First-principles data

TaIr3 in R-3m, (0001) surface, 11.1 Å film
functional: PBEsol
average DOS within approximately ±0.2 eV of the Fermi level: 0.697 states/eV per atom